Formula & System & Method & Remark & Result \\
\hline
amorphous In-Zn oxide (In:Zn = 1:5) & Zn atom (bonded to 4 O; 3.04 Å from the defect) at an O vacancy with one H 3.5 Å away (charge -1; as H on metal; the missing O was bonded to 1 In and 3 Zn; the metals nearest to the vacant site are In at 1.6 Å, Zn at 1.9 Å, Zn at 2.6 Å, Zn at 2.6 Å and Zn at 3.0 Å) & r²SCAN & such values missed their lab check; a learned potential made the glass; metals trap two of the electrons, and in HSE06 such forms are almost never as stable as charge +1; includes a lasting rearrangement of the glass & quadrupole coupling C_Q of ⁶⁷Zn 25.6 MHz; field-gradient asymmetry η 0.78 \\
non-crystalline In-Zn oxide of metal composition In:Zn = 1:1 & Zn atom (bonded to 4 O; 2.59 Å from the defect) at an O vacancy holding two H (charge 0; as two H on metals; the missing O was bonded to 3 In; nearest metals In at 1.9 Å, In at 2.3 Å, In at 2.4 Å, Zn at 3.2 Å and Zn at 3.3 Å) & HSE06 on r2SCAN geometries & such values missed their lab check; a learned potential made the glass; includes a lasting rearrangement of the glass & quadrupole coupling C_Q of ⁶⁷Zn 15.0 MHz \\